Simulation summary

We ran r²SCAN+rVV10 on ordered K0.5Li0.5LaBr4 [P2/m] and found that its formation energy per atom is -2.1 eV per atom. We ran r2SCAN meta-GGA on Sr2MgHfS5 [Cmc21] and found that its formation energy per atom is -2.0 eV per atom.